Computed values

Crystal  System  Method  Remark  Result
the aqueous reaction H2O + Si(OH)3(OHfF3) → Si(OH)4 + HfF3(OH)  undissociated molecules at 1 mol/L in pure water, no explicit solvent  ωB97M-V/SMD//B3LYP-D4  checked against only a few measurements  Gibbs energy of reaction at 25 °C 4.8 kJ/mol; electronic energy of reaction 31.2 kJ/mol
diamond-structure Ge asymmetric tilt GB (Σ = 3, GB planes (771) and (113), tilt axis [11̄0])  -  r2SCAN  from thin grains and few k-points, so it can be tenths of an eV off; the two grains' band edges are offset, which narrows the gap; a lower structure may exist  highest occupied level relative to the bulk valence band maximum -0.09 eV; lowest empty level relative to the bulk conduction band minimum -0.13 eV
HCl* + O* → OH* + Cl* on the silicon-terminated (111) surface of CoSi₂  -  rev-vdW-DF2  -  Cl-H distance in the transition state (breaking bond) 1.30 Å; H-O distance in the transition state (forming bond) 3.10 Å; magnitude of the transition state's imaginary frequency (rigid slab) 217 cm-1; net Bader charge on the adsorbate in the transition state -1.36 e; zero-point correction to the forward barrier -0.01 eV
alpha-gallium(III) nitride  Si–N complex (Si_Ga–Nᵢ), charge 0, Cs symmetry, local vibrational mode: the 8th highest of 11, in a phonon gap  r2SCAN  -  share of the mode's kinetic energy (on an N 1.79 Å from the defect's Si, the higher in share of 2 such) 0.19; share of the mode's kinetic energy (on an N 1.79 Å from the defect's Si, the lower in share of 2 such) 0.19; share of the mode's kinetic energy (on the defect's N) 0.12; share of the mode's kinetic energy (on a nearby N) 0.10; share of the mode's kinetic energy (on an N 1.45 Å from the defect's N) 0.09; share of the mode's kinetic energy (on a Ga 1.86 Å from the defect's N) 0.05
amorphous InGaZnO4  Ga atom (bonded to 4 O; 3.67 Å from the defect) at interstitial H (charge -1; as H on metal; nearest metals Zn at 1.7 Å, In at 1.9 Å, Zn at 2.7 Å, In at 2.9 Å and Ga at 3.3 Å)  r2SCAN  such values missed their lab check; a learned potential made the glass; usually not the lowest form at this charge; includes a lasting rearrangement of the glass  quadrupole coupling C_Q of ⁷¹Ga 24.0 MHz; field-gradient asymmetry η 0.46
cluster of 4 molybdenum atoms on the (0001) face of α-Al₂O₃ fluorinated with 15.3 bridging fluorine atoms per square nanometer  most stable configuration found, no reaction with the surface  PBEsol  the same calculation in r2SCAN+rVV10 missed its lab check; a cluster changed between flat and heaped in this method; the flat form isn't level  binding energy per atom against isolated adatoms (positive if bound) 3.08 eV; energy to detach one atom as an isolated adatom 4.76 eV; energy per atom relative to the bulk metal 4.03 eV; binding energy per atom against free atoms (positive if bound) 3.09 eV; energy to split into adsorbed clusters of 2 and 2 atoms 3.03 eV
splitting of a free InHBr molecule into neutral InH and Br fragments  -  PBE0-D3(BJ)//ωB97X-D3(BJ)  not checked against measurements  bond dissociation energy at 0 K 2.31 eV
unsupported (001) slab of rutile GeO₂ (space group P42/mnm) containing 3 cation layers  clean surface, symmetry-constrained  one-shot HSE06 on r2SCAN+rVV10 orbitals and geometries  not checked against measurements; keeps its phase only while its symmetry is held  surface energy (mean of both faces) 2.41 J/m²; energy relative to the bulk rutile (P42/mnm) phase 1946.5 meV per cation
O vacancy near the interface between monoclinic HfO₂(001) and amorphous SiO₂, HfO₂ on top  2.5 Å from interface 1 on the m-HfO₂ side, 4-fold Hf-coordinated site  HSE06  one site in one model; this method missed its lab check  vertical level above valence band of monoclinic HfO2 (charge -1 to -2) 6.16 eV; relaxation energy after the vertical transition (charge -1 to -2) 0.67 eV; vertical level above valence band of monoclinic HfO2 (charge -2 to -1) 4.72 eV; relaxation energy after the vertical transition (charge -2 to -1) 0.78 eV; mass-weighted displacement ΔQ between the charge states (-1/-2) 2.5 amu^½ Å
electron-impact cracking of CrOF₄ gas to CrOF₃⁺ + F + 2e⁻  -  B2GP-PLYP-D3(BJ)//ωB97X-D3(BJ)  not checked against measurements  thermochemical threshold energy at 0 K 12.72 eV
freestanding (101)-oriented tetragonal HfO₂ (P42/nmc) thin film with a thickness of 5 cation layers  Miller indices refer to a 3.6 × 3.6 × 5.2 Å cell, 1 O per 45 Å² cell on each surface replaced by 2 F each  r2SCAN+rVV10  the same calculation in HSE06 missed its lab check; it may have no barrier to the lower form; only metastable; the k-mesh can miss a band edge  ionisation energy (from the bulk band edge, mean of both faces) 8.44 eV
H2 adsorbed on a free monolayer of WSe2  coverage 0.66 per nm², intact  ωB97M-V//r2SCAN+rVV10  not checked against measurements  adsorption energy (negative if bound) -0.05 eV
Al(N(CH3)2)Br adsorbed on Al-terminated γ-TiAl(110)  -  r2SCAN+rVV10//rev-vdW-DF2  the same calculation in rev-vdW-DF2 missed its lab check; the slab's lower magnetic state isn't used  formation energy (against Al(s), HBr(g), CH4(g), NH3(g) and H2(g)) -1.44 eV
β-Si3N4(0001) with 6.0 NH2 and 6.0 NH per nm²  band of the symmetric N-H stretch of NH2 bonded to Si (one mode per cell) at the reacting site before the step N-MoF5* + N2H4 → N-MoF4(NHNH2)* + HF (earlier: MoF6 binds at N-H and loses F as HF; one surface proton had also moved), 1.5 nm² cell  rev-vdW-DF2  -  mean length of the stretching bonds 1.021 Å
bare Mo(110)  reaction benzotriazole → C6H5N3* (with its ring open), 1.12 nm² cell  optB88-vdW//r2SCAN+rVV10  r2SCAN+rVV10 missed its lab check on barriers  activation barrier (from the adsorbed state) 0.09 eV; transition-state energy (relative to the separated reactants) -3.40 eV
vacancy–substitutional complex V_S–Fe_W in a freestanding 2H-WS₂ sheet  -  rev-vdW-DF2  not checked against measurements  formation energy when neutral (from bcc Fe, bcc W and α-S) 4.41 eV
the gas-phase reaction HfCl3(NEt2) → HfCl3(NHEt) + C2H4  -  PBE0-D3(BJ)  not checked against measurements  reaction enthalpy at 298 K 94.5 kJ/mol; reaction entropy at 298 K and 1 bar 171 J/(mol K)
gas-phase dissociation GeHMeCl⁺ → GeMeCl + H⁺  -  ωB97M-V//ωB97X-D3(BJ)  not checked against measurements  dissociation energy at 0 K 7.85 eV
wurtzite Al0.75Sc0.25N with Si on 6.25% of the cation sites and compensating vacancies on 2.08% of the cation sites  (0001) film at -1% biaxial strain, one quasi-random Al32Sc12Si3N48 cell, single domain  r2SCAN  not checked against measurements  elastic constant C11 334 GPa; elastic constant C12 152 GPa; elastic constant C13 118 GPa; elastic constant C33 267 GPa; elastic constant C44 95 GPa
wurtzite Al₀.₈₃Sc₀.₁₇N doped with 4.17% Y on the cation sites  zero external stress, random alloy modelled by one Al₃₈Sc₈Y₂N₄₈ SQS  PBEsol  the same calculation in r2SCAN+rVV10 missed its lab check  optical permittivity perpendicular to c 5.15; optical permittivity along c 5.36
neutral Mg atom interacting with a neutral W atom in vacuum  lowest unrestricted SCF solution located  scalar-relativistic r2SCAN  -  net number of unpaired spins (0.7 Å apart) 2; net number of unpaired spins (0.8 Å apart) 2; net number of unpaired spins (0.9 Å apart) 2; net number of unpaired spins (1 Å apart) 2; net number of unpaired spins (1.1 Å apart) 2; net number of unpaired spins (1.2 Å apart) 2
amorphous indium gallium zinc oxide with an atomic ratio of In:Ga:Zn = 4:2:3  Ga atom (bonded to 4 O; 2.50 Å from the defect) at an O vacancy holding one H (charge -1; as H on metal; the missing O was bonded to 1 In, 1 Ga and 1 Zn; nearest metals Zn at 1.8 Å, In at 1.8 Å, In at 2.8 Å, In at 2.9 Å and Ga at 3.1 Å)  r2SCAN  such values missed their lab check; a learned potential made the glass; metals trap two of the electrons, and in HSE06 such forms are almost never as stable as charge +1; the sign means little, as η is near 1  quadrupole coupling C_Q of ⁷¹Ga 14.8 MHz; field-gradient asymmetry η 0.91
aqueous conversion of [Cu(C6H5O2)(H2O)3]⁺ (square pyramidal, doublet, ligand bound by 1 phenolic O and 1 phenolic OH, protonated at coordinated phenolic O) to [Cu(C6H5O2)(H2O)4]⁺ (square pyramidal, doublet, ligand bound by 1 phenolic O, protonated at phenolic O)  balanced by liquid water; ligand, in any protonation state: catecholate  r2SCAN-D4/SMD//B3LYP-D4 with no outer waters  not checked against measurements  standard Gibbs energy change at 25 °C -8.9 kJ/mol
NiCl₂ (101̄4)  reaction Ni(PF3)2* + 2 Cl* → Ni vacancy + NiCl2(PF3)2(g) at a top Ni atom (originally bonded to 5 Cl), surface area of 1.44 nm² per cell  HSE06-D3(BJ)//r2SCAN+rVV10  not checked against measurements; another spin state is close in energy  desorption energy of the etch product 2.01 eV